Simulation summary

formula & system & functional & remark & binding energy (positive if bound) relative to interstitial H 5.0 Å into the amorphous SiO2 (Fermi level at mid-gap of amorphous InGaZnO4) [eV] \\
\hline
O vacancy with added H near the amorphous SiO₂/amorphous InGaZnO₄ interface (model 2) & 0.5 Å from interface 2 on the amorphous SiO₂ side & r²SCAN & one site in one model; includes a wider rearrangement of the stack; the passivant doesn't stay bonded at the defect; binding against interstitial H probably comes from the glass's unlike sites, not an attraction; its depth differs with its charge; not checked against measurements & 0.69 \\